Computed values

At the PBE level, wolframite-type WZnO4 (under biaxial strain of +0.5% in the (001) plane) shows a longest W bond length in the first coordination shell of 2.157 Å and an out-of-plane strain ε⊥ for the (001) orientation of -0.397 %.